Computed values

DFT (r2SCAN) run on Ag-Au-Ga compound Ag4Au8Ga (No. 25) finished: D(E_F) = 0.25 per eV per atom